{"formula": "Ru(cymene)(chd) adsorbed on Ru(10-11)", "case": "chd: 1,3-cyclohexadiene, cymene: p-cymene", "xc": "rev-vdW-DF2", "shortest adsorbate-to-substrate C–Ru bond distance [Å]": 2.20, "shortest adsorbate-to-substrate H–Ru bond distance [Å]": 1.99, "r_max(Ru–C), adsorbate-internal bonds [Å]": 2.35, "longest C-C bond length in the adsorbate [Å]": 1.54, "d_C–H of the adsorbed species [Å]": 1.15}